First-principles data

With PBEsol, we obtain for chalcopyrite copper indium sulfide (I-42d) (+3% biaxial strain in the (001) plane) an E_strained − E_unstrained of 8.009 meV/atom and an average in-plane stress (tensile positive) of 2.038 GPa.

With MACE-MPA-0 (machine-learned potential), we obtain for L12 Pt3Sn (+0.5% biaxial strain in the (111) plane) an E_strained − E_unstrained of 0.622 meV/atom and an average in-plane stress (tensile positive) of 1.183 GPa.

With WC, we obtain for wurtzite BeSe (P63mc) (+3% biaxial strain in the (11-20) plane) an E_strained − E_unstrained of 15.76 meV/atom and an average in-plane stress (tensile positive) of 4.965 GPa.

With PET-MAD-S 1.6 (machine-learned potential), we obtain for Sr2RuGa (R3m) (+0.75% biaxial strain in the (0001) plane) an E_strained − E_unstrained of 1.280 meV/atom and an average in-plane stress (tensile positive) of 0.790 GPa.

With PET-OMat-S+D3(BJ) (machine-learned potential), we obtain for GaS (R3m) (+1.5% biaxial strain in the (0001) plane) an E_strained − E_unstrained of 4.019 meV/atom and an average in-plane stress (tensile positive) of 1.991 GPa.

With PET-OMAD-S (machine-learned potential), we obtain for YScInN3 (P3m1) (-2% biaxial strain in the (0001) plane) an E_strained − E_unstrained of 12.77 meV/atom and an average in-plane stress (tensile positive) of -8.333 GPa.

With Stillinger-Weber (force field), we obtain for sphalerite-type cadmium selenide (+3% uniaxial strain along [111], other dimensions held) an E_strained − E_unstrained of 7.644 meV/atom and a uniaxial stress σ (positive in tension) of 2.905 GPa.

With HSE06, we obtain for ZnSnSb2 (I-42d) (+3.6% biaxial strain in the (001) plane) an E_strained − E_unstrained of 18.48 meV/atom and an average in-plane stress (tensile positive) of 2.561 GPa.

Calculations on Sn2AsS (R-3m) (-3.6% uniaxial strain along [11-20]) with HISS (remark: doubtful) yield an E_strained − E_unstrained of 4.317 meV/atom.

Calculations on Na3InP2 (Ibam) (-3% biaxial strain in the (001) plane) with r2SCAN yield an E_strained − E_unstrained of 5.570 meV/atom and an average in-plane stress (tensile positive) of -1.180 GPa.

With PET-OMat-S (machine-learned potential), we obtain for fluorite-type CoSi2 (Fm-3m) (+4.5% shear strain between [110] and [001]) an E_strained − E_unstrained of 7.082 meV/atom and a shearing stress (τ) of 3.684 GPa.

With SCAN+rVV10, we obtain for KPtO6I (P312) (+1.5% biaxial strain in the (11-20) plane, other dimensions held) an E_strained − E_unstrained of 2.214 meV/atom and an average in-plane stress (tensile positive) of 2.054 GPa.

Calculations on L12 CoPt3 (+1.2% shear strain between [110] and [001]) with PET-OMat-S (machine-learned potential) yield an E_strained − E_unstrained of 0.679 meV/atom and a shearing stress (τ) of 1.226 GPa.

Calculations on PbCdSn2Te4 (P2/m) (-1.6% uniaxial strain along [001]) with BEEF-vdW yield an E_strained − E_unstrained of 1.187 meV/atom and a uniaxial stress σ (positive in tension) of -0.652 GPa.

With AM05, we obtain for rock-salt CdS (Fm-3m) (+2% biaxial strain in the (001) plane) an E_strained − E_unstrained of 7.455 meV/atom and an average in-plane stress (tensile positive) of 2.826 GPa.

Calculations on fluorite calcium fluoride (+2.25% shear strain between [110] and [001]) with r2SCAN yield an E_strained − E_unstrained of 0.747 meV/atom and a shearing stress (τ) of 0.792 GPa.

With GFN1-xTB (tight binding), we obtain for Al4PAs2Sb (I-42m) (+3% uniaxial strain along [100], other dimensions held) an E_strained − E_unstrained of 5.789 meV/atom and a uniaxial stress σ (positive in tension) of 2.721 GPa.

Calculations on FeV (Pm-3m) (-3% biaxial strain in the (001) plane) with PET-OMat-S (machine-learned potential) yield an E_strained − E_unstrained of 10.35 meV/atom and an average in-plane stress (tensile positive) of -4.724 GPa.

With CAM-B3LYP, we obtain for BaCaF2 (R-3m) (+1.6% uniaxial strain along [11-20]) an E_strained − E_unstrained of 0.681 meV/atom and a uniaxial stress σ (positive in tension) of 0.760 GPa.

With GFN1-xTB (tight binding), we obtain for zirconium trisulfide (P21/m) (-1% uniaxial strain along [100]) (remark: doubtful: it relaxed to a cell whose proportions differ from the given one's by over 8%) an E_strained − E_unstrained of 0.637 meV/atom and a uniaxial stress σ (positive in tension) of -1.113 GPa.

With N12, we obtain for weberite-type La3TaO7 (-1% uniaxial strain along [100]) an E_strained − E_unstrained of 0.870 meV/atom and a uniaxial stress σ (positive in tension) of -1.766 GPa.

Calculations on EuGe2-type barium disilicide (-2.4% uniaxial strain along [11-20]) with MACE-MPA-0 (machine-learned potential) yield an E_strained − E_unstrained of 2.560 meV/atom and a uniaxial stress σ (positive in tension) of -1.388 GPa.

With PBEsol, we obtain for layered hexagonal MgMoN2 (+2% uniaxial strain along [0001]) an E_strained − E_unstrained of 5.808 meV/atom and a uniaxial stress σ (positive in tension) of 9.899 GPa.

With CHGNet 0.3.0 (machine-learned potential), we obtain for niobium arsenide (I41md) (-2% biaxial strain in the (110) plane) an E_strained − E_unstrained of 7.033 meV/atom and an average in-plane stress (tensile positive) of -3.353 GPa.